When MgPt2Au (space group P4/mmm) is calculated with r2SCAN meta-GGA, the EFG tensor eigenvalue Vzz for Au is -12.5 ×10²¹ V/m², the gold electric field gradient (EFG) asymmetry parameter is 0.00, the unsigned quadrupole coupling constant (QCC) of Au is 165 MHz and the highest-frequency Au NQR line is 82.6 MHz.
When VMnGe (space group Pnma) is calculated with r²SCAN+SOC, the magnetocrystalline anisotropy constant is 0.35 MJ/m³, the E_MCA is 0.047 meV per magnetic atom, the magnetocrystalline anisotropy field μ₀H_A is 1.6 T, the κ (magnetic hardness) is 1.21 and the BH_max limit is 60 kJ/m³.
When C10H14MnN4O8 (space group P-1) is calculated with r²SCAN+SOC, the magnetocrystalline anisotropy constant is 0.0085 MJ/m³ and the E_MCA is 0.018 meV per magnetic atom.
We ran r²SCAN+SOC on Sr2CuFeO3S (space group P4/nmm) and found that its local orbital moment on Fe for spin quantisation along the c axis is 0.017 Bohr magnetons and its μ_orb of Fe (spins ∥ [110]) is 0.018 Bohr magnetons.
When Sc2Co3Al (space group P63/mmc) is calculated with r2SCAN meta-GGA, the spin-wave stiffness coefficient is 691 meV Å² and the exchange stiffness A is 12 pJ/m.
We ran r2SCAN meta-GGA on La6Ir3Au (space group P21/m) and found that its EFG tensor eigenvalue Vzz for Au is -11.7 ×10²¹ V/m², its gold electric field gradient (EFG) asymmetry parameter is 0.64, its unsigned quadrupole coupling constant (QCC) of Au is 154 MHz and its highest-frequency Au NQR line is 82.2 MHz.
When AlInP2(001) [P-4m2] [zincblende (100)] on ZnGeAs2(100) [I-42d], coincidence cell 3 is calculated with r²SCAN+rVV10 with dielectric-dependent hybrid r²SCAN band edges (remark: not checked against measurements), the band offset VBM(AlInP2) − VBM(ZnGeAs2) is -0.82 eV and the band offset CBM(AlInP2) − CBM(ZnGeAs2) is 0.57 eV.
We ran r²SCAN+rVV10 with HSE06 band edges on Bi2Te2S(0001) [R-3m] on GaP(110) [F-43m] (remark: this method missed its lab check) and found that its band offset CBM(Bi2Te2S) − CBM(GaP) is -2.06 eV.
When interstitial Ge in Mg6GeO8 (space group Fm-3m) (in the growth that favours it most) is calculated with r²SCAN with HSE06 band edges, the ΔHf (EF = E_VBM + Eg/2) is 1.83 eV.
When C_{Si} in β-SiB3 (site 8i at 0.23 0.25 0.56) is calculated with HSE06 hybrid DFT (remark: further charges may be stable), the trap level Et − Ev (0/-) is 1.66 eV and the trap depth Ec − Et (0/-) is 0.52 eV.
When Sc2MgZr2 (space group P-3m1) is calculated with r2SCAN meta-GGA, the interstitial electron count per f.u. is 0.05.
When La_{Ba} in Ba2PtZrO6 (space group Fm-3m) is calculated with r²SCAN with HSE06 band edges (remark: further charges may be stable), the trap level Et − Ev (+/0) is 2.71 eV and the trap depth Ec − Et (+/0) is 0.60 eV.
When Ag3PO4 (space group P-43n) (on the r2SCAN structure) is calculated with G0W0@r²SCAN, the computed minimum direct band gap is 2.56 eV.
We ran r²SCAN+SOC on YMnCoC2 (space group I-4m2) and found that its magnetocrystalline anisotropy constant is -0.040 MJ/m³ and its E_MCA is -0.014 meV per magnetic atom.
When Gd3Sb5O12 (space group I-43m) (at 300 K) is calculated with r2SCAN meta-GGA, the lattice thermal conductivity of a polycrystal with 100 nm grains is 1.3 W m⁻¹ K⁻¹, the volumetric heat capacity at constant volume is 2.09 MJ/(m³ K), the anharmonic phonon linewidth as a percentage of phonon frequency (weighted by heat capacity) is 4.5 and the third-order force as a percentage of the second-order force for classical thermal displacements is 15.
When CuAu2Zn (space group P4/mmm) is calculated with r2SCAN meta-GGA, the EFG tensor eigenvalue Vzz for Au is -3.03 ×10²¹ V/m² and the gold electric field gradient (EFG) asymmetry parameter is 0.00.